First-principles data

formula & space group & functional & result \\
\hline
CdNpO$_4$ & Cmmm & DFT-r2SCAN & hole effective mass along b 43 m_e \\
C4H4CuO6 & P21212 & r²SCAN+rVV10 & conduction-band density-of-states effective mass 12 m_e; N$_c$ at 300 K 1.1e+21 per cm³; splitting between the lowest CB and the next like-spin CB 0.00 eV; separation between E$_c$↑ and E$_c$↓ 2.59 eV; m$_h$ 8.4 m_e; density of states effective mass of holes 4.0 m_e \\
ClI$_2$Y$_2$ & C2/m & r²SCAN+rVV10 shifted to the HSE06 gap & theoretical absorption onset relative to the band gap 0.22 eV; threshold energy for direct absorption of 10 per micrometer 1.29 eV; direct optical absorption coefficient α at λ = 589 nm 34 per μm; photovoltaic efficiency limit of a 0.5 μm film from direct optical transitions 25.6 % \\
CsMo2O2(PO4)(P2O7) & P21 & r²SCAN+U & n(Cs 5p) per atom summed over filled states 6.0; normalized first moment of the occupied Cs 5p projected density of states about the VBM -6.89 eV; n(Mo 4d) per atom summed over filled states 3.5; normalized first moment of the occupied Mo 4d projected density of states about the VBM -4.76 eV; n(P 3p) per atom summed over filled states 1.1; normalized first moment of the occupied P 3p projected density of states about the VBM -6.50 eV \\